DFT results

Formula & Symmetry & Case & Theory & Result \\
\hline
tetragonal Fe2B & I4/mcm & (310) surface & r²SCAN & surface energy σ 2.98 J/m² \\
tetragonal CrAgAl₂ & P4/nmm & - & r²SCAN & magnetization M 0.00 μB/atom \\
rhombohedral LiSr₃RuO₆ & R3̄c & - & r²SCAN & calculated density 5.21 g/cm3; energy above the convex hull of competing phases -64 meV/atom; cohesive energy of the solid 5.22 eV atom⁻¹ \\
tetragonal BaYCuFeO₅ & P4mm & - & r²SCAN & volume 12.8 Å³ per atom \\